crystal & symmetry & system & functional & result \\
\hline
cubic RbSrCl3 & - & - & the Bethe-Salpeter equation (on r²SCAN's bands) & BSE binding energy of the lowest singlet exciton 1.008 eV; first bright exciton energy above S1 0.000 meV; total oscillator strength per unit volume of the lowest-energy bright exciton 8.01 per nm³; first bright exciton's oscillator strength in its most strongly absorbed polarisation 8.0 per nm³; exciton singlet–triplet splitting 149.3 meV \\
CsRbH2Br4 & C2/m & - & the Bethe-Salpeter equation (on r²SCAN's bands) & BSE binding energy of the lowest singlet exciton 1.365 eV; first bright exciton energy above S1 0.000 meV; energy spacing from the lowest singlet exciton (S1) to the first nondark one 0.000 meV; total oscillator strength per unit volume of the lowest-energy bright exciton 9.98 per nm³; first bright exciton's oscillator strength in its most strongly absorbed polarisation 29.9 per nm³; exciton singlet–triplet splitting 961.7 meV \\
TlF-II & - & - & the Bethe-Salpeter equation (on r²SCAN's bands) & BSE binding energy of the lowest singlet exciton 0.303 eV; first bright exciton energy above S1 0.000 meV; total oscillator strength per unit volume of the lowest-energy bright exciton 3.37 per nm³ \\
tetragonal scheelite BiVO4 & - & - & the Bethe-Salpeter equation (on r²SCAN's bands) & BSE binding energy of the lowest singlet exciton 0.317 eV; first bright exciton energy above S1 0.000 meV; total oscillator strength per unit volume of the lowest-energy bright exciton 4.32 per nm³; first bright exciton's oscillator strength in its most strongly absorbed polarisation 6.5 per nm³; exciton singlet–triplet splitting 56.4 meV \\
cubic Li2S & - & - & the Bethe-Salpeter equation (on r²SCAN's bands) & BSE binding energy of the lowest singlet exciton 0.483 eV; first bright exciton energy above S1 0.000 meV; total oscillator strength per unit volume of the lowest-energy bright exciton 19.23 per nm³ \\
CsTlF2 & P4mm & - & the Bethe-Salpeter equation (on r²SCAN's bands) & BSE binding energy of the lowest singlet exciton 0.807 eV; exciton singlet–triplet splitting 366.8 meV \\
HfBr2F2 & I4/mmm & - & the Bethe-Salpeter equation (on r²SCAN's bands) & BSE binding energy of the lowest singlet exciton 1.255 eV; first bright exciton energy above S1 504 meV; total oscillator strength per unit volume of the lowest-energy bright exciton 0.54 per nm³; exciton singlet–triplet splitting 260.5 meV \\
Cs2NiH6 & Fm-3m & - & the Bethe-Salpeter equation (on r²SCAN's bands) & BSE binding energy of the lowest singlet exciton 2.693 eV; first bright exciton energy above S1 1753 meV; total oscillator strength per unit volume of the lowest-energy bright exciton 5.41 per nm³; exciton singlet–triplet splitting 402.9 meV \\
brannerite-type MgV2O6 & C2/m & - & the Bethe-Salpeter equation (on r²SCAN's bands) & BSE binding energy of the lowest singlet exciton 0.943 eV; first bright exciton energy above S1 0.000 meV; energy spacing from the lowest singlet exciton (S1) to the first nondark one 0.000 meV; total oscillator strength per unit volume of the lowest-energy bright exciton 0.29 per nm³; first bright exciton's oscillator strength in its most strongly absorbed polarisation 0.9 per nm³; exciton singlet–triplet splitting 401.3 meV \\
CsTl2VO4 & I-42m & - & the Bethe-Salpeter equation (on r²SCAN's bands) & BSE binding energy of the lowest singlet exciton 0.214 eV; first bright exciton energy above S1 0.000 meV \\
KLiCdO2 & P2_1/c & - & the Bethe-Salpeter equation (on r²SCAN's bands) & BSE binding energy of the lowest singlet exciton 0.461 eV; first bright exciton energy above S1 0.000 meV; energy spacing from the lowest singlet exciton (S1) to the first nondark one 0.000 meV; total oscillator strength per unit volume of the lowest-energy bright exciton 0.52 per nm³; first bright exciton's oscillator strength in its most strongly absorbed polarisation 1.6 per nm³ \\
GaSnO(BO3) & Pnma & gap: G0W0 & the Bethe-Salpeter equation (on r²SCAN's bands) & BSE binding energy of the lowest singlet exciton 0.586 eV; first bright exciton energy above S1 198 meV; energy spacing from the lowest singlet exciton (S1) to the first nondark one 198 meV; total oscillator strength per unit volume of the lowest-energy bright exciton 5.11 per nm³; first bright exciton's oscillator strength in its most strongly absorbed polarisation 15.3 per nm³; exciton singlet–triplet splitting 543.7 meV \\
Tl2TeCl6 & Fm-3m & - & the Bethe-Salpeter equation (on r²SCAN's bands) & BSE binding energy of the lowest singlet exciton 0.426 eV; first bright exciton energy above S1 0.000 meV; total oscillator strength per unit volume of the lowest-energy bright exciton 1.66 per nm³; exciton singlet–triplet splitting 901.6 meV \\
Hg3PoF6 & P1 & - & the Bethe-Salpeter equation (on r²SCAN's bands) & BSE binding energy of the lowest singlet exciton 0.621 eV; first bright exciton energy above S1 0.000 meV; total oscillator strength per unit volume of the lowest-energy bright exciton 6.13 per nm³; first bright exciton's oscillator strength in its most strongly absorbed polarisation 18.4 per nm³; exciton singlet–triplet splitting 656.7 meV \\
SnClF & Pnma & - & the Bethe-Salpeter equation (on r²SCAN's bands) & BSE binding energy of the lowest singlet exciton 0.442 eV; first bright exciton energy above S1 0.000 meV; total oscillator strength per unit volume of the lowest-energy bright exciton 0.49 per nm³; first bright exciton's oscillator strength in its most strongly absorbed polarisation 1.5 per nm³; exciton singlet–triplet splitting 583.3 meV \\
RbZnSF & P6_3mc & - & the Bethe-Salpeter equation (on r²SCAN's bands) & BSE binding energy of the lowest singlet exciton 0.362 eV; first bright exciton energy above S1 0.000 meV; energy spacing from the lowest singlet exciton (S1) to the first nondark one 0.000 meV; exciton singlet–triplet splitting 48.4 meV \\
Cs2ZnBr4 & Pnma & - & the Bethe-Salpeter equation (on r²SCAN's bands) & BSE binding energy of the lowest singlet exciton 0.803 eV; first bright exciton energy above S1 0.000 meV; energy spacing from the lowest singlet exciton (S1) to the first nondark one 0.000 meV; total oscillator strength per unit volume of the lowest-energy bright exciton 1.42 per nm³; first bright exciton's oscillator strength in its most strongly absorbed polarisation 4.2 per nm³; exciton singlet–triplet splitting 318.9 meV \\
Cs3PdF5 & Pnma & - & the Bethe-Salpeter equation (on r²SCAN's bands) & BSE binding energy of the lowest singlet exciton 4.246 eV; energy spacing from the lowest singlet exciton (S1) to the first nondark one 3055 meV; exciton singlet–triplet splitting 566.5 meV \\
SbOBr & Pnma & - & the Bethe-Salpeter equation (on r²SCAN's bands) & BSE binding energy of the lowest singlet exciton 0.430 eV; first bright exciton energy above S1 0.000 meV; total oscillator strength per unit volume of the lowest-energy bright exciton 1.62 per nm³; first bright exciton's oscillator strength in its most strongly absorbed polarisation 4.9 per nm³; exciton singlet–triplet splitting 433.1 meV \\
SbOCl & P2_1/m & - & the Bethe-Salpeter equation (on r²SCAN's bands) & BSE binding energy of the lowest singlet exciton 0.335 eV; first bright exciton energy above S1 0.000 meV; energy spacing from the lowest singlet exciton (S1) to the first nondark one 0.000 meV \\
WO2Cl2 & Fmm2 & - & the Bethe-Salpeter equation (on r²SCAN's bands) & BSE binding energy of the lowest singlet exciton 0.956 eV; first bright exciton energy above S1 268 meV; total oscillator strength per unit volume of the lowest-energy bright exciton 0.17 per nm³; exciton singlet–triplet splitting 340.9 meV \\
Bi2MoO6 & Fmm2 & - & the Bethe-Salpeter equation (on r²SCAN's bands) & BSE binding energy of the lowest singlet exciton 0.360 eV; exciton singlet–triplet splitting 23.6 meV \\
YBiNb2O8 & P2 & - & the Bethe-Salpeter equation (on r²SCAN's bands) & BSE binding energy of the lowest singlet exciton 0.424 eV; first bright exciton energy above S1 0.000 meV; total oscillator strength per unit volume of the lowest-energy bright exciton 0.93 per nm³; first bright exciton's oscillator strength in its most strongly absorbed polarisation 2.8 per nm³; exciton singlet–triplet splitting 63.7 meV \\
ZnPt(CN)4 & P4_2/mcm & - & the Bethe-Salpeter equation (on r²SCAN's bands) & BSE binding energy of the lowest singlet exciton 2.164 eV; first bright exciton energy above S1 0.000 meV; energy spacing from the lowest singlet exciton (S1) to the first nondark one 0.000 meV; total oscillator strength per unit volume of the lowest-energy bright exciton 0.81 per nm³; first bright exciton's oscillator strength in its most strongly absorbed polarisation 1.2 per nm³; exciton singlet–triplet splitting 726.6 meV \\
BaSrNI & R-3m & gap: HSE06 & the Bethe-Salpeter equation (on r²SCAN's bands) & BSE binding energy of the lowest singlet exciton 0.223 eV \\
PNO4 & P21/c & gap: G0W0 & the Bethe-Salpeter equation (on r²SCAN's bands) & BSE binding energy of the lowest singlet exciton 2.166 eV; first bright exciton energy above S1 0.000 meV; energy spacing from the lowest singlet exciton (S1) to the first nondark one 0.000 meV; total oscillator strength per unit volume of the lowest-energy bright exciton 0.10 per nm³; first bright exciton's oscillator strength in its most strongly absorbed polarisation 0.3 per nm³; exciton singlet–triplet splitting 496.5 meV \\
CaAgVO4 & Cmcm & - & the Bethe-Salpeter equation (on r²SCAN's bands) & BSE binding energy of the lowest singlet exciton 0.984 eV; first bright exciton energy above S1 174 meV; total oscillator strength per unit volume of the lowest-energy bright exciton 0.71 per nm³; first bright exciton's oscillator strength in its most strongly absorbed polarisation 2.1 per nm³; exciton singlet–triplet splitting 95.8 meV \\
Ca3O(OH)4 & R-3m & - & the Bethe-Salpeter equation (on r²SCAN's bands) & BSE binding energy of the lowest singlet exciton 0.616 eV; first bright exciton energy above S1 0.000 meV; energy spacing from the lowest singlet exciton (S1) to the first nondark one 0.000 meV; total oscillator strength per unit volume of the lowest-energy bright exciton 2.31 per nm³; first bright exciton's oscillator strength in its most strongly absorbed polarisation 3.5 per nm³; exciton singlet–triplet splitting 84.1 meV \\
K2In2Al3F13 & P-1 & - & the Bethe-Salpeter equation (on r²SCAN's bands) & BSE binding energy of the lowest singlet exciton 1.055 eV; first bright exciton energy above S1 0.000 meV; energy spacing from the lowest singlet exciton (S1) to the first nondark one 0.000 meV; total oscillator strength per unit volume of the lowest-energy bright exciton 3.01 per nm³; first bright exciton's oscillator strength in its most strongly absorbed polarisation 9.0 per nm³; exciton singlet–triplet splitting 537.4 meV \\
BrCl & P4_122 & - & the Bethe-Salpeter equation (on r²SCAN's bands) & BSE binding energy of the lowest singlet exciton 0.971 eV; exciton singlet–triplet splitting 507.1 meV \\
Ag2CrO4 & Pnma & - & the Bethe-Salpeter equation (on r²SCAN's bands) & BSE binding energy of the lowest singlet exciton 0.485 eV; first bright exciton energy above S1 0.000 meV; energy spacing from the lowest singlet exciton (S1) to the first nondark one 0.000 meV; total oscillator strength per unit volume of the lowest-energy bright exciton 0.14 per nm³; first bright exciton's oscillator strength in its most strongly absorbed polarisation 0.4 per nm³; exciton singlet–triplet splitting 104.8 meV \\
SrO & P6_3/mmc & - & the Bethe-Salpeter equation (on r²SCAN's bands) & BSE binding energy of the lowest singlet exciton 0.603 eV; first bright exciton energy above S1 73 meV; energy spacing from the lowest singlet exciton (S1) to the first nondark one 73 meV; total oscillator strength per unit volume of the lowest-energy bright exciton 1.39 per nm³; first bright exciton's oscillator strength in its most strongly absorbed polarisation 4.2 per nm³; exciton singlet–triplet splitting 33.2 meV \\